First-principles data

At the rVV10 level, a two-dimensional (2D) nanosheet of SnZnTe$_2$ in P6$_3$mc (2-layer) shows a calculated band gap of 0.4 eV.

At the r²SCAN level, a neutral interstitial nitrogen atom (N$_\text{i}$) in TiPt$_6$Ga in P4/mmm (32-atom cell, chemical potentials of the pure elements) shows a defect formation energy of 2.6 eV.

According to PBEsol, the (010) surface of LaYFe2CGe2 in Cm (10.0 Å film) has a net moment of 0.1 μB/atom.

According to r²SCAN+rVV10, BaMnZnSe3 in Cmcm has a net spin moment of the cell of 30 μB and a largest spin moment on one atom of 4.612 μB.

At the LC-ωPBE level, germanium substituting for arsenic (Ge$_\text{As}$) (5-fold site) in arsenic trisulfide in Pnma (x_Ge = 6.25%) (remark: doubtful: the cells may differ in a second way, such as a distortion that only some of them made, so their differences needn't come from the stated change) shows a calculated widest gap near the Fermi level of 4.836 eV and a calculated gap between filled and empty levels of 4.836 eV. Measurements on undoped As2S3 (amorphous, glass) find a band gap of 2.5 eV.

According to HISS+SOC, the (100) surface of Na2TlPS4 in I-42m (3.5 Å film) has a calculated smallest direct gap of 2.970 eV.

According to r²SCAN+rVV10, NbSnS$_2$Se$_2$ in C2/m has a density of states within about 0.4 eV of the Fermi level of 0.310 states/eV per atom.

At the PBEsol level, Pt5Pd in P2/m shows a density of states within about 0.4 eV of the Fermi level of 1.126 states/eV per atom.

According to HSE06, a neutral copper-on-rhodium antisite defect (Cu$_\text{Rh}$) in Rh$_2$Cu in P$\bar{3}$m1 (supercell of 27 atoms) has a density of states within about 0.4 eV of the Fermi level of 0.750 states/eV per atom.

According to r²SCAN+rVV10, the Co$_6$Pd(100) surface in I4/mmm (6.3 Å thick layer) (remark: doubtful: it includes the strain energy of another functional's geometry) has a surface energy of 2.7 J/m2.

At the r²SCAN level, TiV$_2$Mo in F$\bar{4}$3m shows a density of states within about 0.4 eV of the Fermi level of 1.592 states/eV per atom.

According to HLE17, C$_3$NH$_5$Br in P$\bar{1}$ (remark: doubtful) has a mean electron mass of 3.90 m_e.